crystal & space group & method & result \\
\hline
Cu16La7O32Sc (100) & #5 & r2SCAN & ionization potential 4.6 eV \\
Hf3ZrO8 & P-1 & HSE06 & calculated electronic band gap 5.6 eV \\
Ag4In4La3 & #71 & r2SCAN & theoretical density 7.72 g/cm3; energy above the lowest-energy combination of other phases 66 meV per atom; cohesive energy per atom 3.42 eV/atom; Fermi-level density of states 1.10 per eV per atom \\
La3LiTe4 (100) & #139 & r2SCAN & r2SCAN E_ads(NH3, molecular) -0.87 eV \\